DFT results

Calculations on O2 on Ir(111) with rev-vdW-DF2 (remark: this method missed its lab check on binding energies) yield a harmonic Gibbs free energy of adsorption at 10 Pa and 200 °C of -0.36 eV, a harmonic Gibbs free energy of adsorption at 10 Pa and 300 °C of -0.11 eV and a harmonic Gibbs free energy of adsorption at 10 Pa and 400 °C of 0.14 eV.
Calculations on Ru(0001) with adsorbed AlH3(N(CH3)3) with rev-vdW-DF2 (remark: this method missed its lab check on binding energies) yield a harmonic Gibbs free energy of adsorption at 10 Pa and 200 °C of -2.81 eV, a harmonic Gibbs free energy of adsorption at 10 Pa and 300 °C of -2.55 eV and a harmonic Gibbs free energy of adsorption at 10 Pa and 400 °C of -2.28 eV.
Calculations on CH3CHCH2 adsorbed on Mo(110) with RPBE//rev-vdW-DF2 (remark: the same calculation in rev-vdW-DF2 missed its lab check on binding energies) yield a harmonic Gibbs free energy of adsorption at 10 Pa and 200 °C of 0.55 eV, a harmonic Gibbs free energy of adsorption at 10 Pa and 300 °C of 0.83 eV and a harmonic Gibbs free energy of adsorption at 10 Pa and 400 °C of 1.10 eV.
With optB88-vdW//rev-vdW-DF2, we obtain for (CH3)3CNH2 adsorbed on TiN(100) exposing both N and Ti atoms (remark: the same calculation in rev-vdW-DF2 missed its lab check on binding energies) a harmonic Gibbs free energy of adsorption at 10 Pa and 200 °C of 0.12 eV, a harmonic Gibbs free energy of adsorption at 10 Pa and 300 °C of 0.38 eV and a harmonic Gibbs free energy of adsorption at 10 Pa and 400 °C of 0.64 eV.
With optB88-vdW//rev-vdW-DF2, we obtain for CO2 adsorbate on Ni-terminated δ-Ni2Si(100) (lattice axes b < a < c) (remark: the same calculation in rev-vdW-DF2 missed its lab check on binding energies) a harmonic Gibbs free energy of adsorption at 10 Pa and 200 °C of 0.75 eV, a harmonic Gibbs free energy of adsorption at 10 Pa and 300 °C of 0.99 eV and a harmonic Gibbs free energy of adsorption at 10 Pa and 400 °C of 1.22 eV.
Calculations on CH3CHCH2 on tetragonal MoSi2(112) with Si termination with r²SCAN+rVV10//rev-vdW-DF2 (remark: the same calculation in rev-vdW-DF2 missed its lab check on binding energies) yield a harmonic Gibbs free energy of adsorption at 10 Pa and 200 °C of -0.09 eV, a harmonic Gibbs free energy of adsorption at 10 Pa and 300 °C of 0.19 eV and a harmonic Gibbs free energy of adsorption at 10 Pa and 400 °C of 0.46 eV.
With optB88-vdW//rev-vdW-DF2, we obtain for Ni(111) with adsorbed SiH3OC(CH3)(CHC(CH3)(O)) (remark: the same calculation in rev-vdW-DF2 missed its lab check on binding energies; a lower, chelated state may have been missed; some starts fell apart, so it may be short-lived) a harmonic Gibbs free energy of adsorption at 10 Pa and 200 °C of 0.37 eV, a harmonic Gibbs free energy of adsorption at 10 Pa and 300 °C of 0.64 eV and a harmonic Gibbs free energy of adsorption at 10 Pa and 400 °C of 0.90 eV.
Calculations on the adsorbate cyclo[CH(SiH3)CHCHCHCH] on a CoSi(100) slab with Co and Si both in the terminating layer with optB88-vdW//rev-vdW-DF2 (remark: the same calculation in rev-vdW-DF2 missed its lab check on binding energies; some starts fell apart, so it may be short-lived) yield a harmonic Gibbs free energy of adsorption at 10 Pa and 200 °C of -0.60 eV, a harmonic Gibbs free energy of adsorption at 10 Pa and 300 °C of -0.31 eV and a harmonic Gibbs free energy of adsorption at 10 Pa and 400 °C of -0.02 eV.
Calculations on Al(CH3CH(CH2)CH3)2Cp adsorbed on Al/Ir-terminated IrAl(110) with rev-vdW-DF2 (remark: this method missed its lab check on binding energies) yield a harmonic Gibbs free energy of adsorption at 10 Pa and 200 °C of -1.60 eV, a harmonic Gibbs free energy of adsorption at 10 Pa and 300 °C of -1.24 eV and a harmonic Gibbs free energy of adsorption at 10 Pa and 400 °C of -0.89 eV.
With rev-vdW-DF2, we obtain for SiHF3 on Rh(211) (remark: this method missed its lab check on binding energies; some starts fell apart, so it may be short-lived) a harmonic Gibbs free energy of adsorption at 10 Pa and 200 °C of 0.88 eV, a harmonic Gibbs free energy of adsorption at 10 Pa and 300 °C of 1.09 eV and a harmonic Gibbs free energy of adsorption at 10 Pa and 400 °C of 1.30 eV.
Calculations on SiH3CH2CHCH2 adsorbed on the Si-terminated CoSi2(111) surface with optB88-vdW//rev-vdW-DF2 (remark: the same calculation in rev-vdW-DF2 missed its lab check on binding energies) yield a harmonic Gibbs free energy of adsorption at 10 Pa and 200 °C of 0.76 eV, a harmonic Gibbs free energy of adsorption at 10 Pa and 300 °C of 1.04 eV and a harmonic Gibbs free energy of adsorption at 10 Pa and 400 °C of 1.32 eV.
Calculations on TaI3 adsorbed on the Si-terminated TaSi2(10-12) surface with optB88-vdW//rev-vdW-DF2 (remark: the same calculation in rev-vdW-DF2 missed its lab check on binding energies; the surface itself rearranges) yield a harmonic Gibbs free energy of adsorption at 10 Pa and 200 °C of -3.44 eV, a harmonic Gibbs free energy of adsorption at 10 Pa and 300 °C of -3.13 eV and a harmonic Gibbs free energy of adsorption at 10 Pa and 400 °C of -2.82 eV.
Calculations on SiH4 adsorbed on Si-terminated Mo5Si3(110) with rev-vdW-DF2 (remark: this method missed its lab check on binding energies; some starts fell apart, so it may be short-lived) yield a harmonic Gibbs free energy of adsorption at 10 Pa and 200 °C of 0.01 eV, a harmonic Gibbs free energy of adsorption at 10 Pa and 300 °C of 0.24 eV and a harmonic Gibbs free energy of adsorption at 10 Pa and 400 °C of 0.47 eV.
With r²SCAN+rVV10//rev-vdW-DF2, we obtain for iPr-dad adsorbed on Al/Co-terminated CoAl(110) (iPr-dad: 1,4-diisopropyl-1,4-diazabutadiene) (remark: the same calculation in rev-vdW-DF2 missed its lab check on binding energies; the slab's lower magnetic state isn't used) a harmonic Gibbs free energy of adsorption at 10 Pa and 200 °C of -2.03 eV, a harmonic Gibbs free energy of adsorption at 10 Pa and 300 °C of -1.70 eV and a harmonic Gibbs free energy of adsorption at 10 Pa and 400 °C of -1.38 eV.
Calculations on HI on W(110) with optB88-vdW//rev-vdW-DF2 (remark: the same calculation in rev-vdW-DF2 missed its lab check on binding energies) yield a harmonic Gibbs free energy of adsorption at 10 Pa and 200 °C of 0.30 eV, a harmonic Gibbs free energy of adsorption at 10 Pa and 300 °C of 0.52 eV and a harmonic Gibbs free energy of adsorption at 10 Pa and 400 °C of 0.75 eV.
With RPBE//rev-vdW-DF2, we obtain for CO adsorbed on Si/Ti-terminated C54-TiSi2(131) (axes a < b < c) (remark: the same calculation in rev-vdW-DF2 missed its lab check on binding energies) a harmonic Gibbs free energy of adsorption at 10 Pa and 200 °C of -0.01 eV, a harmonic Gibbs free energy of adsorption at 10 Pa and 300 °C of 0.23 eV and a harmonic Gibbs free energy of adsorption at 10 Pa and 400 °C of 0.48 eV.
Calculations on cyclo[C(CH3)(SiI3)CHCHCHCH] adsorbed on Si-terminated PtSi(011) (axes b < a < c) with r²SCAN+rVV10//rev-vdW-DF2 (remark: the same calculation in rev-vdW-DF2 missed its lab check on binding energies) yield a harmonic Gibbs free energy of adsorption at 10 Pa and 200 °C of -0.68 eV, a harmonic Gibbs free energy of adsorption at 10 Pa and 300 °C of -0.35 eV and a harmonic Gibbs free energy of adsorption at 10 Pa and 400 °C of -0.02 eV.
With optB88-vdW//rev-vdW-DF2, we obtain for CH2CCH2 on Cu(111) (remark: the same calculation in rev-vdW-DF2 missed its lab check on binding energies) a harmonic Gibbs free energy of adsorption at 10 Pa and 200 °C of 0.67 eV, a harmonic Gibbs free energy of adsorption at 10 Pa and 300 °C of 0.93 eV and a harmonic Gibbs free energy of adsorption at 10 Pa and 400 °C of 1.18 eV.
Calculations on CH3CN(ads) on the mixed Ni–Si termination of NiSi(010) (unit cell edges b < a < c) with r²SCAN+rVV10//rev-vdW-DF2 (remark: the same calculation in rev-vdW-DF2 missed its lab check on binding energies) yield a harmonic Gibbs free energy of adsorption at 10 Pa and 200 °C of -0.76 eV, a harmonic Gibbs free energy of adsorption at 10 Pa and 300 °C of -0.50 eV and a harmonic Gibbs free energy of adsorption at 10 Pa and 400 °C of -0.25 eV.
Calculations on ZrBr3 adsorbed on Si-terminated ZrSi2(021) (axes c < a < b) with optB88-vdW//rev-vdW-DF2 (remark: the same calculation in rev-vdW-DF2 missed its lab check on binding energies) yield a harmonic Gibbs free energy of adsorption at 10 Pa and 200 °C of -2.08 eV, a harmonic Gibbs free energy of adsorption at 10 Pa and 300 °C of -1.80 eV and a harmonic Gibbs free energy of adsorption at 10 Pa and 400 °C of -1.51 eV.
Calculations on Al(CH3)ClI adsorbed on the Al-terminated Al3Ti(110) surface with r²SCAN+rVV10//rev-vdW-DF2 (remark: the same calculation in rev-vdW-DF2 missed its lab check on binding energies; some starts fell apart, so it may be short-lived) yield a harmonic Gibbs free energy of adsorption at 10 Pa and 200 °C of -0.63 eV, a harmonic Gibbs free energy of adsorption at 10 Pa and 300 °C of -0.36 eV and a harmonic Gibbs free energy of adsorption at 10 Pa and 400 °C of -0.09 eV.